First-principles data

According to vdW-DF2, Ti(OMe)4 adsorbed on bare TiN(100) (not dissociated, surface concentration 0.86E14 cm-2) has a shortest Ti-N bond length between adsorbate and surface of 1.92 Å.